Simulation summary

Compound & Symmetry & Method & Mass density [g cm⁻³] & Signed distance to the hull of all other phases (positive above) [meV per atom] & E_coh [eV/atom] & Electronic density of states at the Fermi level N(EF) [per eV per atom] \\
\hline
CCrTa & P4/nmm & r2SCAN & 11.28 & 42 & 6.77 & 0.33 \\